Calculated properties

Crystal; Symmetry; Method; Remark; Result
KAgFeCl5; C2/c; r2SCAN+U+rVV10 shifted to the HSE06 gap; -; "refractive index in the long-wavelength limit 1.90; high-frequency dielectric constant ε∞ 3.60; refractive index at 589 nm 1.90; long-wavelength birefringence 0.065; Δn(589 nm) 0.440; lowest photon energy with direct absorption coefficient α_dir ≥ 1 μm⁻¹ 1.82 eV"
V₂RuTe₆; C2/c; r2SCAN+rVV10; -; abs(m_spin) on V (SOC) 1.83 Bohr magnetons
Sn₁₂Ni₄Ba; Im3̄; r2SCAN; -; "nearest-neighbour bond length d(Ni–Sn) 2.57 Å; nearest-neighbour bond length d(Ba–Sn) 3.53 Å"
Cu2MnSnTe2Se2; C2; r2SCAN+rVV10 shifted to the HSE06 gap; -; "calculated E_onset − Eg 0.03 eV; lowest photon energy with direct absorption coefficient α_dir ≥ 10 μm⁻¹ 1.46 eV; absorption coefficient at 589 nm from direct transitions 20 per μm; maximum theoretical PV efficiency for a 0.5-micrometer-thick absorber (direct absorption only) 25.4 %"
V₂U₃Li₂O₁₅; I4₁/amd; r2SCAN; -; "EFG Vzz (Li) 0.22 ×10²¹ V/m²; η of the EFG at Li 0.99; magnitude of e²qQ/h at the Li site 0.210 MHz; highest Li NQR frequency 0.121 MHz; EFG Vzz (V) 4.31 ×10²¹ V/m²; η of the EFG at V 0.38"
Al₂₀V₂Ca; Fd3̄m; r2SCAN; -; "reflectance (λ = 450 nm) 68 %; reflectance (λ = 550 nm) 67 %; reflectance (λ = 633 nm) 67 %; reflectance (λ = 650 nm) 68 %"
NiCa₈N₂; C2/m; r2SCAN; -; "shear modulus G 15.8 GPa; Young's modulus of elasticity 41.0 GPa; Poisson ratio (ν) 0.30; volumetric mass density 2.26 g/cm³; bulk modulus (K) 33.5 GPa; universal anisotropy factor AU 1.3"
ThSm₃K₃Se₈; R3̄m; r2SCAN+rVV10; 4f levels left out; "convex hull distance ΔE_hull 24 meV per atom; volumetric mass density 4.99 g/cm³; formation energy with SOC -2.011 eV per atom"